Calculations on Sb on Nb's site at the 1/2⟨111⟩ screw dislocation in Nb in Im-3m (Burgers vector 1/2⟨111⟩, line along ⟨111⟩, one defect per 8.5 Å of line) with DFT (PBEsol) yield a distance from Sb to its nearest atom (at the core) of 2.80 Å, a Löwdin charge of Sb (at the core) of 0.00 e, a distance of its best site from the core's centre of 3.2 Å and an excess Voronoi volume of its best site in the clean core of 0.8 %.
Calculations on an Sb atom inserted into amorphous La2O3 (q = 0, average of the lowest-energy sites of the cells) with r2SCAN meta-GGA (remark: this method missed its lab check; a learned potential made the glass) yield a distance from Sb to its nearest atom of 2.13 Å.